crystal  theory  C-H separation at the saddle point for the dissociating bond [angstrom]  absolute value of the transition-state imaginary frequency, frozen slab [cm^-1]  net Bader charge on the adsorbate in the activated complex [e]  ZPE(TS) − ZPE(reactant state) [eV]
the reaction CH2CHNCH2* → CH2NCHCH* + H* on Al-terminated Ni2Al3(10-11)  rev-vdW-DF2  1.67  1107  -2.25  -0.20